Q: What does r2SCAN+rVV10 give for a surface O atom (bonded to Si, and to Sn of the adsorbate; accepting an H bond from O; 0.1 Å above the adsorbate-free surface's top heavy atom) beside reacted Sn(NMe2)4 (turned into C8H26N4Sn (with H2 from the slab, on O)) on α-quartz SiO2(0001) with a geminal silanol density of 9.7 nm⁻² (adsorbed at a surface density of 0.70 × 10¹⁴ per cm²) (remark: other products may be lower)?
A: The bond length O-Si is 1.61 Å, the bond length O-Sn (to the adsorbate) is 2.05 Å and the hydrogen-bond length from H to its acceptor (accepted from O) is 1.76 Å.